DFT results

| Formula | Space group | Case | Method | Remark | E_vac − E_VBM [eV] |
|---|---|---|---|---|---|
| (110) ordered Cd₀.₅Hg₀.₅Te surface | Pmc2₁ | 11.9 Å thick film | DFT (PBEsol) | - | 5.06 |
| wurtzite SnC | P63mc | (11-20) surface, 8.9 Å film, hydrogen-capped | PBE+D3(BJ) | - | 4.57 |
| (100) zirconium orthosilicate surface | I-4m2 | 7.5 Å thick film | DFT (PBE) | - | 5.80 |
| (100) NaCuSe surface | P4/nmm | 8.1 Å thick film | r2SCAN meta-GGA | - | 3.51 |
| (11-20) lanthanum copper oxysulfide surface | P-6m2 | 6.0 Å thick film | HSE06 hybrid DFT | - | 4.38 |
| (11-20) ZnSiSe₃ surface | R3c | 9.7 Å thick film | DFT-LDA | doubtful: the cells may differ in a second way, such as a distortion that only some of them made, so their differences needn't come from the stated change | 5.59 |
| SnGeHf₂O₆ | - | Zr incorporated on the Hf sublattice (Zr_Hf) in a sheet, 1 out of 6 | DFT-LDA | doubtful | 6.13 |
| BiSb3Se4Te2 | - | sheet | HSE06 hybrid DFT | - | 5.84 |